Computed values

compound; space group; functional; E_form [eV per atom]; measured
Br4FeMn; R-3m; r2SCAN+U+rVV10; -1.05; -
F6KP; P63/m; DFT (r2SCAN); -3.01; F6KP (phase not stated): formation enthalpy = -2350.6 kJ/mol
C4O2S4; P21/c; HSE06+D3; -0.15; -
CrMn3P4; Pm; DFT (PBE); -0.60; -